First-principles data

F on O's site in amorphous In-Ga-Zn oxide (In:Ga:Zn = 2:1:2) (charge -1, as a fluoride ion, with two electrons trapped near it, with F bonded to Ga at 2.03 Å, Zn at 2.07 Å, Zn at 2.45 Å) was studied in DFT (r2SCAN) (remark: a learned potential made the glass; in a larger cell the conduction band may take its electrons), where its highest harmonic frequency from a partial Hessian of the defect atoms only equals 318 cm^-1 and its Bader charge on that F atom equals -0.81 e.

Within DFT (r2SCAN), a water molecule taken up intact or as two OH groups by an amorphous oxide of indium, gallium and zinc in the atomic ratio 1:4:1 (charge 0, as a whole molecule, with O bonded to In at 2.24 Å) (remark: a learned potential made the glass) is found to have a highest harmonic frequency from a partial Hessian of the defect atoms only of 3233 cm^-1 and a Bader charge on that O atom of -1.28 e.

Within DFT (r2SCAN), the O-site Cl dopant in low-density a-InGaZnO₄ (5.24 g/cc) (charge +1, as a chloride ion, with Cl bonded to Ga at 2.27 Å, Zn at 2.69 Å) (remark: a learned potential made the glass) is found to have a highest harmonic frequency from a partial Hessian of the defect atoms only of 284 cm^-1 and a Bader charge on that Cl atom of -0.65 e.

Within DFT (r2SCAN), interstitial O in amorphous In-Ga-Zn oxide (In:Ga:Zn = 1:2:1) (charge -2, as an oxide ion, with O bonded to Ga at 1.87 Å, Zn at 1.90 Å, In at 2.06 Å) (remark: a learned potential made the glass) is found to have a highest harmonic frequency from a partial Hessian of the defect atoms only of 608 cm^-1 and a Bader charge on that O atom of -1.26 e.

Within DFT (r2SCAN), a water molecule taken up intact or as two OH groups by an amorphous oxide of indium, gallium and zinc in the atomic ratio 2:3:1 (charge 0, as two hydroxyls, with O bonded to Zn at 2.03 Å, In at 2.17 Å, In at 2.49 Å, and O bonded to Zn at 2.00 Å, In at 2.18 Å, In at 2.29 Å) (remark: a learned potential made the glass) is found to have a highest harmonic frequency from a partial Hessian of the defect atoms only of 3366 cm^-1 and an average net Bader charge on that O of -1.26 e.

interstitial Cl in amorphous In-Ga-Zn oxide (In:Ga:Zn = 1:1:2) (charge -1, as a chloride ion, with Cl bonded to Zn at 2.31 Å, Zn at 2.62 Å) was studied in DFT (r2SCAN) (remark: a learned potential made the glass), where its highest harmonic frequency from a partial Hessian of the defect atoms only equals 264 cm^-1 and its Bader charge on that Cl atom equals -0.69 e.

interstitial chlorine in amorphous indium gallium zinc oxide (In:Ga:Zn = 2:2:1) (charge -1, as a chloride ion, with Cl bonded to Zn at 2.40 Å, In at 2.54 Å) was studied in DFT (r2SCAN) (remark: a learned potential made the glass), where its highest harmonic frequency from a partial Hessian of the defect atoms only equals 266 cm^-1 and its Bader charge on that Cl atom equals -0.68 e.

Within DFT (r2SCAN), a single F-for-O substitution in an amorphous oxide with cation composition In:Ga:Zn = 4:2:3 (+1 charge state, F as fluoride coordinated to one Ga (2.00 Å) and two In (2.20, 2.35 Å)) (remark: a learned potential made the glass) is found to have a highest harmonic frequency from a partial Hessian of the defect atoms only of 399 cm^-1 and a Bader charge on that F atom of -0.80 e.

one Cl atom replacing one O atom in amorphous Ga-Zn oxide (Ga:Zn atomic ratio 2:1) (charge +1, as a chloride ion, with Cl bonded to Ga at 2.27 Å, Zn at 2.64 Å, Ga at 2.65 Å, Zn at 2.70 Å) was studied in DFT (r2SCAN) (remark: a learned potential made the glass), where its highest harmonic frequency from a partial Hessian of the defect atoms only equals 288 cm^-1 and its Bader charge on that Cl atom equals -0.64 e.

interstitial F in non-crystalline Ga-Zn oxide of metal ratio Ga:Zn = 1:5 (Q = -1, fluoride ion, CN = 3, r(Zn–F) = 1.95/2.02/2.21 Å) was studied in DFT (r2SCAN) (remark: a learned potential made the glass), where its highest harmonic frequency from a partial Hessian of the defect atoms only equals 418 cm^-1 and its Bader charge on that F atom equals -0.80 e.

one F atom replacing one O atom in amorphous In-Zn oxide (In:Zn atomic ratio 2:1) (+1 charge state, F as fluoride coordinated to one Zn (2.10 Å) and two In (2.17, 2.17 Å)) was studied in DFT (r2SCAN) (remark: a learned potential made the glass), where its highest harmonic frequency from a partial Hessian of the defect atoms only equals 389 cm^-1 and its Bader charge on that F atom equals -0.80 e.

interstitial F in non-crystalline In-Ga oxide of metal ratio In:Ga = 1:2 (-1 charge state, F as fluoride coordinated to two In atoms at 2.10 and 2.10 Å) was studied in DFT (r2SCAN) (remark: a learned potential made the glass), where its highest harmonic frequency from a partial Hessian of the defect atoms only equals 475 cm^-1 and its Bader charge on that F atom equals -0.78 e.

a single F-for-O substitution in an amorphous oxide with cation composition In:Ga:Zn = 2:1:1 (charge +1, as a fluoride ion, with F bonded to Ga at 1.89 Å, In at 2.18 Å, Zn at 2.18 Å) was studied in DFT (r2SCAN) (remark: a learned potential made the glass), where its highest harmonic frequency from a partial Hessian of the defect atoms only equals 485 cm^-1 and its Bader charge on that F atom equals -0.78 e.

interstitial O in non-crystalline In-Ga oxide of metal ratio In:Ga = 1:5 (charge -2, as an oxide ion, with O bonded to Ga at 1.84 Å, Ga at 1.99 Å, Ga at 2.02 Å, Ga at 2.08 Å) was studied in DFT (r2SCAN) (remark: a learned potential made the glass), where its highest harmonic frequency from a partial Hessian of the defect atoms only equals 666 cm^-1 and its Bader charge on that O atom equals -1.34 e.

Within DFT (r2SCAN), one N atom replacing one O atom in amorphous In-Ga oxide (In:Ga atomic ratio 2:1) (charge -1, as a nitride ion, with N bonded to Ga at 1.90 Å, Ga at 1.94 Å, In at 2.25 Å, In at 2.32 Å) (remark: a learned potential made the glass) is found to have a highest harmonic frequency from a partial Hessian of the defect atoms only of 663 cm^-1 and a Bader charge on that N atom of -1.55 e.

Within DFT (r2SCAN), F on O's site in amorphous In-Ga-Zn oxide (In:Ga:Zn = 1:3:6) (charge +1, as a fluoride ion, with F bonded to Ga at 1.89 Å, In at 2.27 Å) (remark: a learned potential made the glass) is found to have a highest harmonic frequency from a partial Hessian of the defect atoms only of 408 cm^-1 and a Bader charge on that F atom of -0.78 e.